Computed values

Crystal, Space group, Case, Functional, Result
In3AsSb2, Imm2, "(100) surface, 4.6 Å film", PBEsol+D3, valence band maximum below the vacuum level 4.8 eV
rock-salt TiC (110), Fm3̄m, 4.6 Å thick layer, GGA-PBEsol, DOS near E_F (about ±0.2 eV) 0.511 states/eV per atom
BaPbSO5, Cm, -, PW91, electron effective mass 0.80 m0
Ru₄IrCu₃Al₆, Amm2, "Ga substitutional on Al (GaAl) (site 3 of 6), 16.7% Ga doping", rSCAN, DOS near E_F (about ±0.4 eV) 0.461 states/eV per atom